| Formula | Space group | Functional | Static relative permittivity | lab value |
|---|---|---|---|---|
| C-type GaP3O9 | - | DFT-r2SCAN | 6.0 | - |
| Zn2La2O5 | Pnma, #62 | DFT-HSE06 | 23.4 | - |
| Ga2BaGeS6 | P1, #1 | r²SCANh | 12.7 | - |
| scheelite-type ReAgO4 | - | DFT-r2SCAN | 8.2 | - |
| HfCaN2 | R-3m, #166 | r²SCANh | 57.5 | - |
| Ni2V2O7 | P21/c | r²SCAN+U, with HSE06's ε∞ | 8.4 | - |
| Zn2Ge3O8 | P4332 | r²SCAN0 | 8.9 | - |
| SrGeO3 | P-1 | DFT-r2SCAN | 8.8 | SrGeO3 (perovskite, Pm-3m): static permittivity = 100 (approximate, powdered compact, capacitance at 100 kHz, decompressed high-pressure phase, far-IR reflectivity and capacitance) |
| MgCaF4 | Cmc21, #36 | r²SCAN+rVV10 | 11.0 | - |
| Zn2VN3 | Cmc21 | DFT-r2SCAN | 16.2 | - |
| Al5Sb3Te3 | Pmm2, #25 | r²SCANh | 10.0 | - |
| ScAgSe2 | P212121, #19 | r²SCANh | 19.6 | - |